{"formula": "tetragonal CMgNi2Ru", "sg": "P4/mmm, #123", "xc": "RPA@r2SCAN", "formation energy from the elements [eV atom⁻¹]": -0.1}